Relaxed structures from a DFT study of Ti on Hf's site in a stack of amorphous HfO2 between Ru(0001) electrodes

They can include metastable forms and reference structures, such as a clean host or a free molecule. Learned potentials proposed many of the starting structures, and made any amorphous part.

A periodic cell (Hf42O86Ru75Ti), relaxed in r2SCAN:
204
Lattice="9.7515 0 0 0.3751 9.7442 0 0.8912 0.2495 27.3937" pbc="T T T"
Ru 2.998 3.506 0.007
Ru 5.763 4.192 0.026
Ru 9.083 7.42 0.039
Ru 1.939 8.146 0.019
Ru 9.471 0.348 0.055
Ru 2.317 0.982 0.059
Ru 7.576 2.307 0.054
Ru 0.41 2.852 0.132
Ru 8.314 4.829 0.078
Ru 6.45 1.168 2.047
Ru 4.578 3.124 2.047
Ru 2.71 5.098 2.005
Ru 5.321 5.75 2.018
Ru 0.834 7.011 2.047
Ru 3.469 7.669 2.019
Ru 6.093 8.324 2.012
Ru 3.837 0.514 2.062
Ru 9.081 1.809 2.143
Ru 7.214 3.757 2.146
Ru 9.842 4.432 2.132
Ru 7.946 6.37 2.062
Ru 8.697 8.962 2.076
Ru 1.591 9.617 2.077
Ru 1.954 2.468 2.16
Ru 9.449 0.293 4.242
Ru 2.348 0.944 4.23
Ru 4.967 1.598 4.203
Ru 7.579 2.23 4.23
Ru 0.456 2.905 4.236
Ru 3.084 3.601 4.198
Ru 5.695 4.244 4.18
Ru 8.341 4.873 4.221
Ru 1.236 5.528 4.217
Ru 3.837 6.165 4.2
Ru 6.451 6.818 4.206
Ru 9.093 7.463 4.222
Ru 1.965 8.102 4.225
Ru 4.595 8.754 4.208
Ru 7.2 9.4 4.214
Ru 1.969 2.473 6.33
Ru 4.59 3.132 6.302
Ru 7.182 3.761 6.314
Ru 9.835 4.429 6.349
Ru 3.826 0.502 6.374
Ru 6.456 1.171 6.383
Ru 9.08 1.816 6.379
Ru 2.712 5.089 6.353
Ru 5.336 5.725 6.376
Ru 7.965 6.354 6.351
Ru 0.829 7.03 6.389
Ru 3.465 7.68 6.368
Ru 6.058 8.327 6.386
Ru 8.683 8.971 6.402
Ru 1.566 9.624 6.375
Ru 3.141 3.579 8.322
Ru 4.962 1.674 8.403
Ru 7.528 2.293 8.398
Ru 0.545 2.897 8.383
Ru 5.693 4.201 8.386
Ru 8.334 4.772 8.378
Ru 6.509 6.82 8.44
Ru 9.066 7.411 8.42
Ru 1.959 8.144 8.404
Ru 9.414 0.25 8.506
Ru 2.32 0.975 8.465
Ru 1.214 5.504 8.478
Ru 3.833 6.141 8.522
Ru 4.533 8.775 8.47
Ru 7.105 9.47 8.469
O 1.591 2.088 10.174
O 8.748 3.54 10.278
O 7.613 7.105 10.332
O 6.294 0.301 10.567
O 1.255 5.301 10.643
O 9.094 0.239 10.794
O 3.699 5.922 10.777
Hf 8.894 5.538 10.996
Hf 2.133 7.31 10.951
Hf 2.735 3.755 11.115
Hf 5.663 6.301 11.117
Hf 9.648 2.088 11.301
Ti 4.533 0.234 11.352
Hf 8.047 8.759 11.545
O 4.081 2.049 11.556
O 6.988 4.916 11.632
O 9.905 7.399 11.658
O 3.084 9.028 11.693
O 5.823 8.166 11.884
O 1.215 3.235 12.321
O 3.55 4.207 12.887
O 9.187 4.937 12.965
O 2.247 7.013 13.134
O 7.969 7.1 13.13
O 5.352 6.048 13.198
O 4.513 0.3 13.345
O 9.164 1.786 13.347
O 7.613 9.521 13.414
Hf 4.385 2.446 13.726
O 6.249 3.08 13.701
Hf 7.218 4.787 13.726
Hf 10.023 6.681 13.759
Hf 2.841 9.278 13.77
O 2.269 1.555 13.897
Hf 6.203 7.942 13.953
Hf 3.574 5.845 14.298
Hf 0.844 2.95 14.359
O 10.452 8.777 14.388
O 1.494 5.01 14.576
O 4.249 7.926 14.61
Hf 8.406 0.607 14.84
O 6.776 6.179 15.193
O 8.63 3.912 15.26
O 4.236 4.219 15.278
O 4.385 1.616 15.687
O 9.565 6.627 15.799
O 6.437 8.675 15.895
O 2.69 9.473 15.874
O 9.886 1.572 15.987
O 7.301 1.554 16.22
O 2.599 6.763 16.163
O 1.938 3.137 16.266
Hf 1.136 8.348 16.541
O 8.862 8.943 16.491
Hf 4.658 9.482 16.485
Hf 1.341 5.132 16.665
Hf 7.607 7.086 16.771
Hf 4.038 3.175 16.964
Hf 7.967 3.381 17.056
O 5.947 3.59 17.698
O 5.348 6.524 17.682
Hf 1.006 1.943 17.841
O 3.088 4.798 17.834
O 9.938 3.948 17.941
O 7.87 5.373 17.867
Hf 7.467 0.293 17.964
O 5.501 0.678 17.992
O 1.021 6.687 18.076
O 3.878 8.779 18.16
O 1.078 9.629 18.182
O 3.03 1.813 18.261
Hf 3.361 6.815 18.374
O 8.518 1.977 18.494
O 7.498 8.121 18.529
Hf 6.031 5.208 19.001
Hf 4.344 0.795 19.669
Hf 9.61 5.519 19.699
O 2.451 7.578 20.048
O 4.317 6.044 20.05
O 8.641 9.764 20.08
O 7.366 6.15 20.238
Hf 1.042 9.016 20.216
O 1.565 4.835 20.306
O 10.425 1.585 20.407
O 8.495 3.954 20.392
O 5.556 8.762 20.414
O 9.53 7.437 20.454
O 6.162 1.456 20.637
O 5.658 4.075 20.667
Hf 7.48 8.117 20.711
Hf 8.356 2.007 20.825
O 3.216 9.739 20.798
O 3.617 2.481 20.883
Hf 3.227 4.564 21.31
Hf 4.036 7.782 21.39
Hf 7.057 5.038 21.992
Hf 2.022 1.451 22.077
Hf 5.34 2.439 22.235
O 5.917 6.861 22.185
O 1.245 9.292 22.227
O 2.962 6.25 22.432
O 7.326 3.037 22.472
O 8.902 5.687 22.507
O 2.022 3.453 22.709
O 8.903 1.302 22.761
O 7.726 8.603 22.75
O 4.768 4.255 22.938
O 3.986 1.168 23.003
O 4.091 8.351 23.371
Hf 9.446 9.124 23.585
O 6.959 5.343 24.107
O 10.386 7.42 24.106
Hf 6.188 7.475 24.137
O 1.728 1.289 24.167
Hf 2.657 6.914 24.31
Hf 8.001 2.237 24.385
O 5.995 2.37 24.443
O 9.369 3.689 24.493
Hf 9.139 5.804 24.452
Hf 1.652 3.263 24.726
Hf 3.557 0.252 24.758
Hf 5.338 4.302 24.956
O 1.612 5.343 25.074
O 4.606 6.313 25.052
O 8.466 0.432 25.196
O 7.94 7.379 25.196
O 3.564 3.485 25.325
O 5.694 9.106 25.26
O 2.639 8.601 25.407
Ru 2.016 5.694 27.338
Ru 4.716 6.376 27.297
Ru 7.434 7.05 27.299
Ru 5.508 9.037 27.343
Ru 8.161 9.713 27.337
Ru 5.873 1.896 27.368

A periodic cell (Hf42O86Ru75Ti), relaxed in r2SCAN:
204
Lattice="9.7515 0 0 0.3751 9.7442 0 0.8912 0.2495 27.3937" pbc="T T T"
Ru 9.509 0.34 0.025
Ru 2.356 0.975 0.035
Ru 7.612 2.298 0.024
Ru 8.349 4.821 0.043
Ru 9.116 7.41 0.013
Ru 0.442 2.845 0.107
Ru 3.876 0.505 2.036
Ru 6.484 1.161 2.016
Ru 4.614 3.116 2.016
Ru 2.747 5.089 1.977
Ru 5.357 5.741 1.984
Ru 7.981 6.357 2.028
Ru 0.872 7 2.02
Ru 3.506 7.66 1.995
Ru 6.129 8.314 1.984
Ru 8.735 8.955 2.046
Ru 9.12 1.796 2.111
Ru 1.993 2.459 2.135
Ru 7.249 3.753 2.108
Ru 9.881 4.426 2.105
Ru 1.627 9.609 2.052
Ru 5.731 4.234 4.146
Ru 9.491 0.284 4.21
Ru 2.383 0.938 4.203
Ru 5 1.598 4.172
Ru 7.624 2.222 4.186
Ru 0.495 2.897 4.203
Ru 3.124 3.59 4.17
Ru 8.381 4.863 4.185
Ru 1.274 5.517 4.191
Ru 3.869 6.16 4.169
Ru 6.487 6.811 4.172
Ru 9.135 7.45 4.184
Ru 2.01 8.092 4.192
Ru 4.625 8.74 4.183
Ru 7.239 9.389 4.171
Ru 3.858 0.503 6.341
Ru 6.507 1.182 6.329
Ru 9.119 1.81 6.343
Ru 2.019 2.47 6.31
Ru 4.627 3.136 6.261
Ru 7.219 3.748 6.261
Ru 9.881 4.414 6.313
Ru 2.759 5.073 6.338
Ru 8.007 6.345 6.312
Ru 6.108 8.315 6.329
Ru 1.613 9.61 6.347
Ru 5.376 5.715 6.351
Ru 0.876 7.021 6.368
Ru 3.503 7.664 6.374
Ru 8.737 8.949 6.352
Ru 3.205 3.565 8.322
Ru 8.352 4.808 8.306
Ru 2.332 0.982 8.431
Ru 5.012 1.615 8.377
Ru 7.619 2.297 8.372
Ru 0.586 2.874 8.351
Ru 5.738 4.194 8.361
Ru 6.545 6.781 8.408
Ru 9.112 7.405 8.391
Ru 1.992 8.133 8.4
Ru 7.195 9.441 8.355
Ru 9.444 0.24 8.45
Ru 1.24 5.476 8.456
Ru 3.872 6.126 8.502
Ru 4.62 8.786 8.452
O 5.382 0.277 9.961
O 1.575 2.056 10.185
O 7.656 7.082 10.334
O 8.654 3.417 10.389
O 1.236 5.297 10.66
O 8.909 0.229 10.809
O 3.69 5.96 10.766
Hf 8.858 5.421 10.917
Hf 2.088 7.26 10.919
Hf 2.696 3.76 11.124
Hf 5.651 6.376 11.07
Hf 9.65 2.022 11.329
Ti 4.246 0.248 11.46
O 3.956 2.071 11.667
O 6.928 4.985 11.657
O 9.867 7.365 11.716
Hf 8.159 8.585 11.674
O 2.975 9.052 11.741
O 5.946 8.296 11.786
O 1.181 3.235 12.344
O 3.524 4.256 12.894
O 9.127 4.957 12.948
O 5.263 6.212 13.143
O 2.222 7.011 13.161
O 7.951 7.159 13.308
O 4.498 0.272 13.373
O 9.156 1.751 13.374
O 7.575 9.588 13.381
O 6.196 3.12 13.698
Hf 7.178 4.825 13.742
Hf 4.34 2.488 13.769
Hf 10.004 6.622 13.798
O 2.216 1.529 13.931
Hf 6.105 8.053 13.922
Hf 2.7 9.253 13.881
Hf 3.555 5.862 14.311
Hf 0.8 2.934 14.383
O 10.412 8.759 14.404
O 1.451 4.99 14.595
O 4.187 7.983 14.687
Hf 8.339 0.61 14.866
O 8.572 3.921 15.244
O 6.625 6.147 15.206
O 4.171 4.194 15.278
O 4.33 1.605 15.701
O 9.511 6.605 15.831
O 6.401 8.707 15.874
O 2.602 9.486 15.94
O 9.808 1.6 16.015
O 7.232 1.56 16.225
O 2.548 6.756 16.161
O 1.893 3.123 16.293
O 8.813 8.943 16.487
Hf 4.603 9.473 16.502
Hf 1.058 8.316 16.595
Hf 1.311 5.118 16.686
Hf 7.509 7.067 16.75
Hf 3.992 3.157 16.986
Hf 7.928 3.377 17.051
O 5.901 3.578 17.696
O 5.316 6.541 17.671
O 3.064 4.797 17.839
O 7.808 5.361 17.84
Hf 0.952 1.936 17.876
Hf 7.421 0.284 17.973
O 5.456 0.669 17.995
O 9.895 3.954 17.958
O 1.006 6.687 18.093
O 3.832 8.775 18.179
O 1.015 9.62 18.201
O 2.986 1.807 18.279
Hf 3.321 6.816 18.389
O 8.475 1.971 18.494
O 7.457 8.108 18.514
Hf 5.992 5.203 18.987
Hf 4.313 0.795 19.682
Hf 9.585 5.5 19.745
O 4.294 6.05 20.042
O 2.415 7.571 20.065
O 8.598 9.754 20.074
O 7.331 6.136 20.218
Hf 1.007 9.01 20.234
O 1.552 4.824 20.312
O 10.395 1.587 20.394
O 8.45 3.938 20.378
O 5.528 8.765 20.411
O 9.494 7.436 20.454
O 6.137 1.456 20.637
O 5.616 4.071 20.65
Hf 7.443 8.1 20.705
Hf 8.32 1.992 20.826
O 3.187 9.734 20.803
O 3.599 2.471 20.887
Hf 3.225 4.554 21.313
Hf 4.012 7.781 21.393
Hf 7.019 5.026 21.974
Hf 2.001 1.452 22.08
Hf 5.323 2.428 22.244
O 5.902 6.864 22.166
O 1.213 9.302 22.229
O 8.889 5.665 22.443
O 2.963 6.236 22.431
O 7.308 3.032 22.464
O 2.024 3.451 22.705
O 7.696 8.603 22.734
O 8.862 1.277 22.756
O 4.787 4.26 22.925
O 3.968 1.163 23.002
O 4.071 8.348 23.364
Hf 9.414 9.101 23.593
O 10.396 7.397 24.035
O 6.969 5.351 24.083
Hf 6.2 7.482 24.118
O 1.714 1.289 24.161
Hf 2.661 6.905 24.31
Hf 7.996 2.234 24.383
O 5.99 2.365 24.44
O 9.371 3.684 24.448
Hf 9.147 5.792 24.395
Hf 1.65 3.258 24.737
Hf 3.541 0.245 24.758
Hf 5.353 4.309 24.952
O 4.621 6.315 25.033
O 1.599 5.339 25.056
O 7.977 7.398 25.136
O 8.459 0.425 25.194
O 5.694 9.106 25.233
O 3.57 3.511 25.296
O 2.607 8.602 25.391
Ru 5.901 1.888 27.332
Ru 2.051 5.69 27.314
Ru 4.743 6.374 27.268
Ru 7.469 7.04 27.265
Ru 5.541 9.03 27.317
Ru 8.194 9.706 27.311
Ru 3.918 3.748 27.372
Ru 6.69 4.436 27.385
Ru 2.861 8.385 27.391

A periodic cell (Hf42O86Ru75Ti), relaxed in r2SCAN:
204
Lattice="9.7515 0 0 0.3751 9.7442 0 0.8912 0.2495 27.3937" pbc="T T T"
Ru 9.394 0.372 0.035
Ru 2.927 3.52 0.004
Ru 5.683 4.209 0.029
Ru 9.004 7.442 0.026
Ru 1.874 8.166 0.006
Ru 2.239 0.997 0.057
Ru 7.498 2.328 0.051
Ru 0.34 2.878 0.126
Ru 8.238 4.839 0.08
Ru 6.373 1.188 2.038
Ru 4.493 3.15 2.044
Ru 2.63 5.117 2.001
Ru 5.237 5.773 2.017
Ru 0.758 7.033 2.027
Ru 3.388 7.689 2.015
Ru 6.012 8.349 2.008
Ru 3.754 0.532 2.06
Ru 9 1.835 2.13
Ru 1.87 2.493 2.142
Ru 7.125 3.783 2.149
Ru 9.758 4.456 2.128
Ru 7.865 6.393 2.052
Ru 8.613 8.988 2.066
Ru 1.506 9.636 2.067
Ru 9.362 0.319 4.225
Ru 2.253 0.981 4.218
Ru 4.882 1.628 4.196
Ru 7.496 2.245 4.223
Ru 0.363 2.937 4.228
Ru 2.989 3.624 4.206
Ru 5.59 4.27 4.183
Ru 8.263 4.899 4.21
Ru 1.145 5.548 4.21
Ru 3.745 6.187 4.206
Ru 6.354 6.85 4.203
Ru 9.02 7.5 4.208
Ru 1.882 8.126 4.221
Ru 4.505 8.778 4.205
Ru 7.114 9.426 4.208
Ru 1.846 2.504 6.312
Ru 4.481 3.182 6.322
Ru 7.084 3.794 6.285
Ru 7.861 6.418 6.271
Ru 3.734 0.536 6.353
Ru 6.358 1.207 6.357
Ru 9 1.856 6.391
Ru 9.764 4.453 6.356
Ru 2.632 5.117 6.413
Ru 5.241 5.767 6.391
Ru 0.742 7.06 6.381
Ru 3.369 7.705 6.363
Ru 5.968 8.361 6.393
Ru 8.604 9.001 6.398
Ru 1.489 9.653 6.364
Ru 8.177 4.881 8.254
Ru 2.271 0.962 8.415
Ru 4.872 1.693 8.368
Ru 7.454 2.337 8.381
Ru 3.019 3.578 8.39
Ru 5.618 4.24 8.39
Ru 8.944 7.439 8.432
Ru 1.875 8.173 8.409
Ru 9.355 0.3 8.463
Ru 10.005 2.959 8.512
Ru 1.133 5.577 8.492
Ru 3.75 6.202 8.531
Ru 6.432 6.842 8.464
Ru 4.441 8.866 8.482
Ru 7.034 9.505 8.466
O 2.034 2.421 9.926
O 7.831 6.905 10.296
O 6.501 0.524 10.523
O 9.229 2.99 10.527
O 9.179 0.289 10.57
O 1.221 5.454 10.693
O 3.686 6.16 10.817
Hf 8.913 4.922 10.863
Hf 1.953 7.466 11.042
Hf 2.847 4.072 11.129
Hf 5.736 6.224 11.064
Ti 4.824 0.451 11.204
Hf 8.197 8.757 11.254
Hf 0.765 1.53 11.41
O 4.228 2.171 11.476
O 6.993 4.816 11.671
O 6.054 8.117 11.686
O 2.318 9.456 11.793
O 9.822 7.58 11.921
O 1.453 3.278 12.321
O 3.853 4.347 12.8
O 9.203 5.039 12.892
O 4.722 0.283 13.118
O 2.372 7.033 13.093
O 7.871 9.384 13.217
O 9.6 1.505 13.259
O 5.58 6.172 13.385
Hf 4.526 2.467 13.671
O 6.415 2.96 13.686
Hf 7.349 4.703 13.822
Hf 10.041 6.645 13.837
Hf 6.24 8.145 13.778
Hf 2.783 9.295 13.847
O 2.503 1.564 13.876
O 7.932 6.933 14.179
Hf 3.695 5.902 14.299
Hf 1.006 2.922 14.357
O 1.615 5.012 14.531
O 4.305 8.073 14.532
O 0.831 8.679 14.453
Hf 8.568 0.553 14.759
O 8.904 3.656 15.05
O 4.261 4.144 15.196
O 4.532 1.538 15.626
O 6.987 5.103 15.778
O 6.431 8.475 15.829
O 10.045 1.443 15.937
O 9.736 6.501 15.931
O 2.736 9.477 15.92
O 7.428 1.522 16.116
O 2.778 6.739 16.118
O 2.039 3.093 16.23
O 8.932 8.901 16.348
Hf 4.722 9.424 16.47
Hf 1.51 5.098 16.645
Hf 7.624 6.915 16.6
Hf 1.193 8.298 16.59
Hf 4.145 3.107 16.918
Hf 7.967 3.482 16.867
O 5.452 6.493 17.678
Hf 1.04 1.93 17.78
O 5.984 3.507 17.753
O 9.998 3.932 17.807
O 3.23 4.748 17.8
Hf 7.604 0.26 17.855
O 5.617 0.568 17.952
O 8.008 5.348 18.023
O 1.239 6.686 18.068
O 3.106 1.759 18.201
O 3.923 8.752 18.154
O 1.055 9.615 18.175
O 8.525 2.026 18.429
Hf 3.464 6.772 18.385
O 7.689 8.033 18.381
Hf 6.114 5.152 19.008
Hf 4.404 0.743 19.612
Hf 9.591 5.515 19.604
O 8.697 9.758 19.997
O 4.369 5.962 20.064
O 2.542 7.562 20.056
O 1.584 4.812 20.195
Hf 1.116 8.983 20.194
O 7.406 6.158 20.287
O 5.6 8.674 20.347
O 10.462 1.555 20.379
O 9.601 7.412 20.416
O 8.633 3.96 20.453
O 6.174 1.389 20.625
Hf 7.556 8.147 20.596
Hf 8.387 2.013 20.75
O 5.828 4.021 20.667
O 3.642 2.501 20.842
O 3.287 9.732 20.789
Hf 3.15 4.558 21.286
Hf 4.097 7.742 21.4
Hf 2.048 1.436 22.039
Hf 7.106 5.046 22.019
Hf 5.355 2.445 22.176
O 5.867 6.789 22.241
O 1.28 9.269 22.208
O 2.927 6.251 22.427
O 7.343 3.021 22.461
O 8.931 5.687 22.592
O 8.916 1.292 22.706
O 1.975 3.445 22.672
O 7.754 8.553 22.663
O 4.738 4.237 22.914
O 3.995 1.182 22.98
O 4.101 8.352 23.371
Hf 9.441 9.12 23.522
O 1.733 1.289 24.139
O 6.944 5.314 24.144
Hf 6.143 7.444 24.152
O 10.356 7.45 24.181
Hf 7.992 2.217 24.328
Hf 2.622 6.927 24.296
O 5.985 2.362 24.428
O 9.343 3.668 24.55
Hf 9.121 5.808 24.517
Hf 3.565 0.266 24.729
Hf 1.628 3.257 24.681
Hf 5.296 4.272 24.91
O 8.443 0.416 25.143
O 1.594 5.34 25.062
O 4.566 6.299 25.054
O 7.885 7.37 25.23
O 3.524 3.465 25.322
O 5.679 9.107 25.267
O 2.651 8.615 25.396
Ru 1.942 5.709 27.322
Ru 4.639 6.39 27.292
Ru 7.357 7.064 27.31
Ru 5.437 9.056 27.34
Ru 8.085 9.728 27.321
Ru 5.799 1.917 27.369

A periodic cell (Hf42O86Ru75Ti), relaxed in r2SCAN:
204
Lattice="9.7515 0 0 0.3751 9.7442 0 0.8912 0.2495 27.3937" pbc="T T T"
Ru 9.318 0.343 0.011
Ru 2.18 0.984 0.03
Ru 7.43 2.31 0.043
Ru 5.628 4.188 0.028
Ru 8.932 7.411 0.012
Ru 0.274 2.853 0.096
Ru 8.177 4.82 0.057
Ru 3.683 0.512 2.041
Ru 6.302 1.17 2.037
Ru 4.424 3.125 2.032
Ru 2.564 5.09 1.984
Ru 5.17 5.749 2.011
Ru 7.799 6.366 2.041
Ru 0.691 7.011 2.008
Ru 3.316 7.665 1.998
Ru 5.946 8.323 2.004
Ru 1.438 9.616 2.044
Ru 8.932 1.811 2.11
Ru 1.805 2.474 2.122
Ru 7.063 3.757 2.141
Ru 9.692 4.433 2.105
Ru 8.552 8.965 2.053
Ru 9.296 0.301 4.212
Ru 2.179 0.955 4.201
Ru 4.806 1.606 4.184
Ru 7.425 2.226 4.208
Ru 0.291 2.914 4.206
Ru 2.918 3.599 4.194
Ru 5.522 4.242 4.173
Ru 8.19 4.878 4.195
Ru 1.079 5.526 4.192
Ru 3.672 6.159 4.185
Ru 6.289 6.819 4.189
Ru 8.943 7.472 4.192
Ru 1.807 8.109 4.193
Ru 4.431 8.755 4.19
Ru 7.047 9.402 4.19
Ru 3.653 0.516 6.336
Ru 6.278 1.183 6.345
Ru 1.769 2.48 6.306
Ru 4.41 3.148 6.315
Ru 7.011 3.769 6.282
Ru 9.688 4.441 6.332
Ru 7.79 6.382 6.286
Ru 3.287 7.671 6.333
Ru 5.886 8.323 6.344
Ru 8.928 1.822 6.356
Ru 2.562 5.084 6.397
Ru 5.169 5.739 6.38
Ru 0.672 7.033 6.351
Ru 8.548 8.983 6.361
Ru 1.413 9.628 6.351
Ru 8.112 4.866 8.272
Ru 2.18 0.994 8.419
Ru 4.803 1.655 8.364
Ru 7.371 2.296 8.366
Ru 9.942 2.96 8.413
Ru 2.918 3.492 8.398
Ru 5.551 4.197 8.382
Ru 6.34 6.832 8.447
Ru 8.873 7.428 8.395
Ru 1.797 8.153 8.383
Ru 4.374 8.804 8.442
Ru 6.991 9.451 8.37
Ru 9.269 0.307 8.479
Ru 1.064 5.566 8.461
Ru 3.699 6.174 8.507
O 2.297 2.264 10.198
O 7.765 7.023 10.303
O 6.902 9.809 10.341
O 9.263 3.274 10.404
O 8.933 0.413 10.556
O 1.263 5.527 10.633
O 3.71 6.069 10.746
Hf 8.938 5.264 10.903
Hf 2.153 7.65 11.019
Ti 5.155 9.699 11.049
Hf 2.681 4.148 11.062
Hf 5.704 6.354 11.15
Hf 0.573 1.667 11.345
Hf 8.243 8.715 11.538
O 7.009 4.938 11.7
O 9.923 7.453 11.728
O 3.798 8.638 11.735
O 6.184 8.188 11.924
O 1.655 9.609 11.944
O 4.664 1.392 12.12
O 1.4 3.302 12.342
O 3.802 4.223 12.739
O 9.302 4.908 12.921
O 2.327 7.071 13.161
O 9.419 1.694 13.346
O 5.345 6.235 13.258
O 8.104 7.04 13.331
O 7.7 9.522 13.445
Hf 4.561 2.579 13.736
Hf 10.1 6.666 13.745
Hf 2.694 9.373 13.694
O 6.436 3.132 13.83
Hf 7.412 4.814 13.78
O 2.501 1.627 13.903
Hf 6.391 7.904 14.047
Hf 3.611 5.813 14.243
Hf 0.961 2.963 14.346
O 4.524 8.683 14.385
O 1.615 4.996 14.532
O 10.478 8.752 14.45
Hf 8.543 0.595 14.825
O 8.802 3.926 15.244
O 4.274 4.223 15.237
O 6.826 6.112 15.271
O 4.555 1.648 15.611
O 9.699 6.58 15.832
O 2.69 9.509 15.848
O 9.963 1.618 16.022
O 2.838 6.766 16.023
O 6.51 8.612 15.987
O 7.403 1.541 16.202
O 2.051 3.144 16.262
Hf 4.698 9.534 16.382
O 8.948 8.927 16.504
Hf 1.484 5.141 16.639
Hf 1.22 8.337 16.559
Hf 7.676 7.059 16.837
Hf 4.14 3.166 16.95
Hf 8.078 3.353 17.021
O 6.058 3.592 17.646
O 5.515 6.526 17.713
O 3.245 4.811 17.799
Hf 1.096 1.947 17.852
O 10.062 3.969 17.925
O 7.997 5.341 17.918
Hf 7.539 0.294 17.951
O 5.581 0.697 17.967
O 1.263 6.724 18.008
O 3.949 8.777 18.075
O 3.137 1.809 18.22
O 1.149 9.641 18.187
Hf 3.506 6.831 18.361
O 8.584 1.989 18.493
O 7.6 8.124 18.556
Hf 6.127 5.164 19.011
Hf 4.433 0.779 19.644
Hf 9.657 5.465 19.678
O 4.409 6.029 20.049
O 2.555 7.577 20.028
O 8.723 9.758 20.093
Hf 1.122 8.995 20.195
O 1.638 4.821 20.258
O 7.419 6.137 20.257
O 0.747 1.594 20.376
O 8.577 3.941 20.411
O 9.612 7.404 20.391
O 5.628 8.739 20.385
O 6.225 1.432 20.643
O 5.737 4.038 20.656
Hf 7.559 8.108 20.716
Hf 8.415 1.994 20.832
O 3.29 9.74 20.772
O 3.678 2.479 20.861
Hf 3.279 4.564 21.289
Hf 4.105 7.781 21.388
Hf 2.077 1.458 22.041
Hf 7.082 5.041 22.015
Hf 5.384 2.432 22.227
O 5.966 6.878 22.198
O 1.308 9.293 22.199
O 3.002 6.249 22.412
O 7.366 3.033 22.475
O 8.915 5.696 22.519
O 2.061 3.46 22.677
O 8.977 1.332 22.753
O 7.8 8.617 22.75
O 4.823 4.263 22.909
O 4.02 1.169 22.995
O 4.119 8.351 23.365
Hf 9.518 9.158 23.57
O 1.746 1.298 24.131
O 6.968 5.356 24.122
O 10.388 7.422 24.072
Hf 6.194 7.48 24.157
Hf 2.659 6.909 24.285
Hf 8.023 2.244 24.39
O 6.011 2.377 24.432
O 9.376 3.706 24.477
Hf 9.147 5.82 24.466
Hf 3.547 0.252 24.742
Hf 1.653 3.269 24.69
Hf 5.345 4.301 24.95
O 4.597 6.314 25.038
O 1.59 5.353 25.053
O 8.523 0.445 25.193
O 7.934 7.386 25.241
O 3.551 3.529 25.282
O 5.685 9.116 25.267
O 2.61 8.606 25.359
Ru 1.883 5.694 27.302
Ru 4.586 6.379 27.279
Ru 7.293 7.042 27.309
Ru 5.379 9.03 27.339
Ru 8.019 9.703 27.334
Ru 5.728 1.889 27.359
Ru 3.761 3.752 27.371
Ru 2.704 8.396 27.375
